{"formula": "(11-2)-oriented Ho2Al3Si2 surface", "sg": "C2/m, no. 12", "case": "Si termination above Ho2Al3", "xc": "DFT (r2SCAN)", "directionally averaged tensile surface stress [N/m]": 0.9}
{"formula": "Na2HfSi2O7", "sg": "P-1", "case": "Al on Si's site, site 2i at 0.27 0.85 0.85, in the growth that favours it most", "xc": "r2SCAN with HSE06 band edges", "E_f(q = +2, E_F = E_VBM) [eV]": 1.21, "E_f(q = 0, E_F = E_VBM) [eV]": 1.57, "E_f(q = -1, E_F = E_VBM) [eV]": 3.34}
{"formula": "C16H12N2O8", "sg": "P-1, no. 2", "case": "S atom occupying an O lattice site, Wyckoff position 2i (0.25, 0.5, 0.7)", "xc": "r2SCAN+rVV10 with HSE06 band edges", "E_ZPL (electron capture, initial charge +1) [eV]": 2.97, "Franck–Condon shift for electron capture at charge +1 [eV]": 0.25, "average vibrational quantum for electron capture by a centre of charge +1 [meV]": 79, "classical barrier height E_b for radiationless electron capture at defect charge +1 [eV]": 7.46, "luminescence band maximum for radiative capture of an electron by the defect with charge +1 [eV]": 2.72, "PL FWHM (300 K, electron capture, initial charge +1) [eV]": 0.34}
{"formula": "C3H12NNaO8P2", "sg": "P-1", "case": "(101) surface, ending in 2 H (out of H2O) over O, Na, H2O, H, O (out of H2O) and H, from the bulk band edges", "xc": "hybrid DFT (HSE06)", "electron affinity χ [eV]": 0.0}
{"formula": "bismuth pentafluoride", "sg": "I4/m, no. 87", "case": "neutral vacancy on the Bi sublattice, Bi-rich chemical potentials", "xc": "r2SCAN+rVV10", "unrelaxed defect formation energy [eV]": 16.12, "net moment change [Bohr magnetons]": 1}
{"formula": "Al2Ge2O7", "sg": "C2/c, no. 15", "case": "N atom occupying an O lattice site, 8f site at (0.1, 0.08, 0.1)", "xc": "hybrid DFT (HSE06)", "ε(-/0) − E_v [eV]": 2.74, "E_c − ε(-/0) [eV]": 2.88}
{"formula": "(001)-oriented ZnGeAsP surface", "sg": "I212121, no. 24", "case": "half a layer of As termination above ZnGe, from the bulk band edges", "xc": "DFT (r2SCAN)", "ionization energy [eV]": 5.3}
{"formula": "3R-molybdenum diselenide", "sg": "R3m, no. 160", "case": "Re atom occupying a Mo lattice site, growth conditions giving the lowest defect formation energy", "xc": "r2SCAN+rVV10 with HSE06 band edges", "ΔH_f (E_F = E_VBM + E_g/2) [eV]": 0.62}
{"formula": "ZnBe3Se4", "sg": "P-43m, no. 215", "case": "vacancy on the Zn sublattice", "xc": "r2SCAN with HSE06 band edges", "remark": "further charges may be stable", "E_ZPL (electron capture, initial charge -1) [eV]": 2.15, "Franck–Condon shift for electron capture at charge -1 [eV]": 0.29, "average vibrational quantum for electron capture by a centre of charge -1 [meV]": 53, "Huang–Rhys factor S (lower bound, electron capture, q = -1)": 5.5, "classical barrier height E_b for radiationless electron capture at defect charge -1 [eV]": 2.94, "luminescence band maximum for radiative capture of an electron by the defect with charge -1 [eV]": 1.86}
{"formula": "calcium carbide", "sg": "I4/mmm, no. 139", "case": "H interstitial defect, growth conditions giving the lowest defect formation energy", "xc": "r2SCAN with HSE06 band edges", "ΔH_f (E_F = E_VBM + E_g/2) [eV]": 0.15}
{"formula": "CuInTe2", "sg": "I-42d", "case": "(110) surface, ending in Te over CuIn, from the bulk band edges", "xc": "hybrid DFT (HSE06)", "electron affinity χ [eV]": 4.1}
{"formula": "(01-12)-oriented Bi2Se surface", "sg": "P-3m1, no. 164", "case": "Bi termination above Bi and Se", "xc": "r2SCAN+rVV10", "workfunction [eV]": 4.2}